RPBE ΔSCF on r²SCAN+rVV10 geometries predicts that a surface Ru atom (bonded to 6 Al and 4 Ru, and to 2 C and Co of the adsorbate; 0.3 Å above the adsorbate-free surface's top heavy atom; one of 2 alike) beside intact adsorbed CoCp2 on clean RuAl(110) slab (adsorption density 1.00 nm⁻²) (remark: its lab check passed, but had no case like this; partly dissociated, with a bond stretched by over 18%; at best metastable, as a reacted form is lower) has a ΔBE(Ru 3d5/2) vs. the substrate peak of 0.43 eV.